Calculated properties

Within BEEF-vdW, Hg2Cd2S3Se (space group P4/mmm, no. 123) is found to have a density of electronic states g(E) within roughly 0.2 eV on either side of the Fermi level of 0.260 states/eV per atom. Within PBEsol, HfW3N2 (space group P4mm, no. 99) is found to have a frequency of the lowest Γ-point optical mode (negative values denote imaginary frequencies) of 109.1 cm^-1.